Ga₄PAs₂Sb (space group Pm), Ge at the As position (GeAs) (site 1 of 2), sublattice concentration 1/8
functional: r2SCAN meta-GGA
a-axis lattice constant: 6.996 angstrom
unit cell dimension b: 4.030 angstrom
unit cell dimension c: 7.071 angstrom
⟨d_NN⟩ (dopant site, 4-fold coordination): 2.425 angstrom
ΔV/V (per-atom volumes): -0.092 %

MoTiS₂Te₂ (space group P6̄m2), neutral S vacancy defect (VS), 24-atom simulation cell, with respect to the elemental phases
functional: DFT-LDA
remark: doubtful: it includes the strain energy of another functional's geometry
defect formation energy: 0.97 eV